First-principles data

clean AlN(0001)-2×2 with Al adatoms, neutral P atom on N's site, 1.00 nm² cell; r2SCAN+rVV10 (remark: this method missed its lab check; includes a rearrangement of the surface); segregation energy from the sixth atomic layer to the fourth atomic layer (negative if favourable): -0.62 eV
zinc-blende AlAs (space group F-43m), Sn on Al's site, charge +1, atom: As with 3 Al at 2.47 Å and 1 Sn at 2.60 Å, 2.6 Å from the defect; r2SCAN ΔSCF (remark: such values missed their lab check; one k-point can split like atoms by about 0.3 eV); core-level As 3d binding-energy shift (relative to the perfect crystal): 0.64 eV; initial-state part of the As 3d shift (relative to the perfect crystal): 0.76 eV; final-state (screening) part of the As 3d shift (relative to the perfect crystal): -0.12 eV
Ni2Al3 (space group P-3m1), N at a vacancy of Ni near Ni on Al's site, replacing one 2d Al atom; r²SCAN (remark: not checked against measurements); formation energy relative to that of interstitial N next to a vacancy of Al, vacancy on the 2d Al site: -0.63 eV
InAl3As4 (space group P-43m), Pd on In's site, an ordered alloy; DD-RSH-CAM; zero phonon line (electron capture at charge 0): 1.38 eV; relaxation energy (electron capture at charge 0): 0.20 eV; mean phonon energy (electron capture at charge 0): 28 meV; lower bound on the Huang Rhys factor (electron capture at charge 0): 7.0; classical barrier to nonradiative capture (electron capture at charge 0): 1.75 eV; emission peak if radiative (electron capture at charge 0): 1.18 eV
ZrSiO4 (space group I41/amd), P on Si's site, charge 0, spin 1/2, about Cs symmetry, nucleus: O with 1 Si at 1.61 Å and 2 Zr at 2.19 Å, 2.19 Å from the atom with the most spin; HSE (remark: this charge is never the stable one); principal ¹⁷O hyperfine value (smallest in size): 3.01 MHz; principal ¹⁷O hyperfine value (middle in size): 8.15 MHz; principal ¹⁷O hyperfine value (largest in size): 8.59 MHz; core-polarization part of the isotropic ¹⁷O hyperfine coupling: 0.53 MHz
HZO (space group Pc, monoclinic), silicon-aluminum pair (Si_Hf–Al_Hf), polar orthorhombic phase, Hf and Zr in alternate (001) planes, charge 0, spin 1/2, about C1 symmetry, nucleus: Al with 6 O at 1.83 to 2.08 Å, part of the defect, 1.83 Å from the atom with the most spin; PBEsol on HSE06 geometries (remark: a lower, rearranged state exists); quadrupole coupling eQVzz/h of ²⁷Al: -7.96 MHz; net spin on the atom (in its Voronoi cell): -0.006 electrons
substitutional N on an O site near the amorphous Al2O3/amorphous InGaZn4O7 interface, 1.0 Å into the amorphous InGaZn4O7 from interface 1, at a site bonded to 1 Al + 2 Ga + 1 Zn; HISS (remark: one site in one model; a metastable level in HSE06; includes a wider rearrangement of the stack; the same calculation in HSE06 missed its lab check); transition level above valence band of amorphous InGaZn4O7 (+3/+2): 1.34 eV; transition level above valence band of amorphous InGaZn4O7 (+2/+1): 2.05 eV; transition level above valence band of amorphous InGaZn4O7 (+2/0): 1.85 eV; transition level above valence band of amorphous InGaZn4O7 (+1/0): 1.65 eV
uncovered (110) face of tungsten, C atom (bonded to H and 2 C, and to 2 W of the surface; C-C 1.45 to 1.47 Å, C-surface W 2.37 to 2.52 Å) of intact adsorbed benzotriazole, coverage 0.88 per nm²; PBEsol ΔSCF on r2SCAN+rVV10 geometries (remark: its lab check passed, but had no case like this); core-level C 1s binding energy (from the Fermi level, calibrated to one measured line): 285.04 eV
germanium-I, phosphorus–vacancy pair (V_Ge–P_Ge), at the measured lattice, charge 0, spin 1/2, about Cs symmetry, nucleus: Ge with 3 Ge at 2.47 to 2.56 Å, 3.51 Å from the atom with the most spin, mean of 2 alike; PBEsol on HSE06 geometries (remark: probably depends on the cell's size; sensitive to the k-mesh; the isotropic part lacks core polarization); isotropic ⁷³Ge hyperfine coupling a: -24.1 MHz; axial ⁷³Ge hyperfine coupling b (A∥ = a + 2b): -1.47 MHz
interstitial O2 molecule in a-InZnO with In:Zn = 1:1, at a site beside a void where it rests at charge 0 as a triplet O2 molecule, with O bonded to Zn at 2.30 Å, In at 2.46 Å, and O bonded to Zn at 2.47 Å, Fermi level at the conduction band minimum, against O2 gas; HSE (remark: a learned potential made the glass; not checked against measurements, and a related check on crystals missed; without dispersion; one site in one model; includes a lasting rearrangement of the glass); formation energy (charge -2): 0.53 eV
amorphous indium zinc oxide with an atomic In:Zn ratio of 1:2, O atom (of a hydroxyl; neighbours Zn at 2.07 Å (which has 4 O), Zn at 2.09 Å (4 O), Zn at 2.20 Å (4 O); H at 0.976 Å; 0.98 Å from the defect) at interstitial H (charge -1; as a hydroxyl; nearest metals Zn at 2.5 Å, Zn at 2.6 Å, Zn at 2.6 Å, In at 2.7 Å and In at 2.7 Å); LAK ΔSCF on r2SCAN geometries (remark: a learned potential made the glass; it may ionize in a larger cell; metals trap two of the electrons, and in HSE06 such forms are almost never as stable as charge +1; includes a lasting rearrangement of the glass; without the cell's charged background, about 0.2 eV higher per unit of positive charge); core-level O 1s binding-energy shift (relative to its element's mean in the defect-free film): 1.57 eV
nickel disilicide (space group Fm-3m, cubic), potassium substituting for silicon; PBEsol on r2SCAN geometries (remark: not checked against measurements); solution energy (against bulk K and bulk Si): 4.41 eV